Compound  Symmetry  Functional  Remark  B$_{0}$ [GPa]
Sn3Ge3N8  Imm2  SevenNet-l3i5+D3(BJ) (machine-learned potential)  -  190
CrPd$_{2}$Ag  No. 123  r²SCAN  -  141
Ba4Pb2Bi5  P2/m  r²SCAN  -  32
CsK$_{2}$OCl  No. 127  r²SCAN  -  20
LaN2  I4/mmm  PET-MAD-S 1.6 (machine-learned potential)  doubtful: the cell is unstable against strain in DFT  120
Hf2Ta4NbC7  I4mm  PET-MAD-S 1.6 (machine-learned potential)  -  246
Ag$_{3}$InTiSe$_{4}$  No. 215  PBEsol  -  39
Ba$_{2}$SrO$_{3}$  No. 71  PBEsol  -  81
MnS$_{5}$F  No. 1  rVV10  -  31
ScAl$_{2}$B$_{3}$N$_{6}$  No. 8  MACE-MPA-0+D3(BJ) (machine-learned potential)  -  221
Co$_{5}$Pt$_{2}$  No. 12  PBEsol  -  248
PdAu$_{2}$Sn$_{4}$  No. 12  MACE-MPA-0 (machine-learned potential)  -  62
MnFe$_{4}$Co  No. 156  r²SCAN  -  315
FeCo$_{4}$Ni$_{2}$  No. 160  MEAM (force field)  -  220
orthorhombic TaMo₂ReSe₈  Pmm2, orthorhombic  r2SCAN+D3(BJ)  doubtful: the cells may be in different spin or electronic states, so their differences needn't come from the stated change  51
SrGa$_{2}$Te$_{4}$  No. 66  PBEsol  -  27